## Si0.5Ge0.5(100) 2×1 with a single Cl bonded to each dimer atom, etch step (*Ge)2(*GeCl)SiCl + Cl(g) → (*Ge)(*GeCl)SiCl2 + *Ge• (Cl• breaking the Si-Ge back bond, from the Si side), initial first coordination shell of one Si: Cl at 2.04 Å and Ge at 2.38, 2.39, 2.46 Å, in-plane cell area 1.22 nm²
HSE06-D3(BJ)//r²SCAN+rVV10 with a ωB97M-V cluster correction results
remark: r2SCAN+rVV10 missed its lab check on barriers; one random arrangement of the alloy; semilocal DFT tends to lower or remove radicals' barriers; the saddle may be that of another motion
barrier height measured from the adsorbed state: 0.02 eV

## Ge(111) surface with every top-layer Ge atom singly H-terminated, reaction Ge-H* + InMe3 → Ge-InMe2* + CH4 (ligand exchange on a hydrogen-ended surface), lateral cell area of 1.25 nm²
ωB97M-V//r²SCAN+rVV10 with a CCSD(T) cluster correction results
remark: not checked against measurements
ΔE‡ (from the adsorbed state): 1.14 eV
relative energy of the transition state (zero = separated reactants): 0.68 eV
barrier for the back reaction of the adsorbed products: 2.32 eV
ΔE‡_overall, largest rise from any state to a subsequent one, desorption step included: 1.14 eV

## adsorbate-free AlN(11-20), reaction Ga(C2H5)3(g) → Ga(C2H5)2* + C2H5* (dissociative adsorption; Ga(C2H5)2 goes to the N atom and C2H5 to the Al atom) at two bonded surface atoms (bare Al and bare N), lateral cell size 1.07 nm²
r²SCAN+rVV10 results
remark: this method missed its lab check on barriers; a lower path may exist
intrinsic activation energy (adsorbed state to transition state): 0.50 eV
transition state energy ETS referenced to the non-interacting reactants: -2.28 eV
activation barrier for the reverse reaction: 0.06 eV

## α-cristobalite SiO2 cut along the (101) plane and hydroxylated to 4.9 Q³ Si–OH groups per nm², etch step (*O)3Si(CF3) + HCl(g) → (*O)3SiCl + CHF3(g) (HCl replacing CF3), 1.63 nm² slab model
HSE06-D3(BJ)//r²SCAN+rVV10 with a CCSD(T) cluster correction results
remark: r2SCAN+rVV10 missed its lab check on barriers
barrier height ΔE‡ above the adsorbed pre-reaction complex: 3.08 eV

## Si42C10O64 model of amorphous silicon oxycarbide containing 9 at.% carbon and no hydrogen, reaction Si-O + CH3OH → Si-OCH3 + H-O of one molecule with one Si-O bond, avg. over 3 typical bond sites
r²SCAN+rVV10 results
remark: barely checked against measurements; the glass is a bond-switching model; probably about 0.2 eV too low, to judge by coupled cluster on molecules; at some sites it includes the molecule's move from another atom, where it may react more easily
activation energy relative to the molecule's lowest-energy state next to the bond: 2.27 eV

## Ta(110) with a terrace F coverage of 0.8 nm⁻², etch step *TaF + *F → TaF2(g) (the Ta is an adatom, and takes F from the terrace), A = 1.23 nm² per surface cell
RPBE//r²SCAN+rVV10 results
remark: not checked against measurements; a higher saddle may lie on the way; its electronic state is in doubt
activation energy barrier: 0.63 eV

## LaCl3(10-10), ligand transfer Cl* + Hacac → acac* + HCl, which hands acac to a top La atom (originally bonded to 8 Cl), 1.96 nm² cell
r²SCAN+rVV10 results
remark: this method missed its lab check on barriers; a lower path may exist
barrier height measured from the adsorbed state: 0.87 eV
apparent activation barrier relative to the separated reactants: -0.45 eV
ETS − E_products(ads): 0.05 eV
max_(i<j) (Ej − Ei) along the reaction path, including desorption: 1.09 eV

## (001)-oriented Si with an otherwise H-saturated 2×1 surface reconstruction, reaction Br* + H* → HBr(g) (recombinative desorption) at facing atoms of two dimer rows (Si-Br and Si-H), lateral cell size 2.36 nm²
HSE06-D3(BJ)//r²SCAN+rVV10 results
remark: r2SCAN+rVV10 missed its lab check on barriers; no saddle was found
activation energy Ea: 3.30 eV

## bare Nb(110), etch step CH3F(g) → CH3 (on 3 Nb) + F (on 3 Nb) (CH3F breaking its C-F bond), 1.23 nm² cell
RPBE//r²SCAN+rVV10 results
remark: not checked against measurements
barrier height measured from the adsorbed state: 0.56 eV
apparent activation barrier relative to the separated reactants: 0.63 eV
activation energy of the reverse reaction: 3.21 eV
largest cumulative energy rise between any state and a later one on the reaction pathway: 0.63 eV

## monoclinic HfO2(-111) with hydroxyl coverages of 2.3 OH/nm² (terminal) and 2.3 OH/nm² (bridging), reaction Ni(CO)4 → Ni(CO)3* + CO (neutral ligand's displacement), lateral cell area of 1.31 nm²
ωB97M-V//r²SCAN+rVV10 results
remark: not checked against measurements
ΔE‡ (from the adsorbed state): 1.22 eV
relative energy of the transition state (zero = separated reactants): 0.40 eV
barrier for the back reaction of the adsorbed products: 0.83 eV
ΔE‡_overall, largest rise from any state to a subsequent one, desorption step included: 1.22 eV

## β-Si3N4(0001) with NH2 at 6.0 × 10¹⁴ cm⁻² and NH at 6.0 × 10¹⁴ cm⁻², reaction N-SiBr3* + NH3 → N-SiBr2(NH2)* + HBr (co-reactant's ligand exchange; following N-H* + SiBr4 → N-SiBr3* + HBr; the grafted Si is bonded to one NH of the surface), lateral cell size 1.50 nm²
HSE06-D3(BJ)//r²SCAN+rVV10 with a ωB97M-V cluster correction results
remark: r2SCAN+rVV10 missed its lab check on barriers
intrinsic activation energy (adsorbed state to transition state): 0.52 eV
transition state energy ETS referenced to the non-interacting reactants: 0.15 eV
backward barrier from an intermediate: 0.37 eV
effective activation barrier E_eff (maximum height of any state above any preceding state, desorption included): 0.63 eV

## otherwise clean InAs(110), reaction In(CH3)2* → InCH3* + CH3* (decomposition of an adsorbed fragment; the group's CH3 moves to a surface In atom that is three or more bonds from its site, and its In atom bonds to a surface In atom that is bonded to its site) at two bonded surface atoms (In-CH3 and As-In(CH3)2), 1.57 nm² cell
ωB97M-V//r²SCAN+rVV10 results
remark: r2SCAN+rVV10 missed its lab check on barriers
barrier height: 0.75 eV
activation energy of the reverse reaction: 0.17 eV